[LDA] Bi₂AuAgSr₂ [P4̄m2, No. 115], uniaxial strain ε = -2% along [100]: density of states within about 0.2 eV of the Fermi level = 0.106 states/eV per atom
[PBEsol] MnBiF₆ [R3̄, No. 148] (remark: doubtful: it relaxed to a cell whose proportions differ from the given one's by over 8%): density of states within about 0.2 eV of the Fermi level = 0.316 states/eV per atom, spin polarisation near the Fermi level = 100 %, largest spin moment on one atom = 3.673 μB
[SCAN+rVV10] GaCr [P4/nmm, No. 129]: density of states within about 0.2 eV of the Fermi level = 0.429 states/eV per atom, mean Fermi velocity = 4.094 10⁵ m/s
[LDA+SOC] Al3S4 [Cmmm]: density of states within about 0.2 eV of the Fermi level = 0.137 states/eV per atom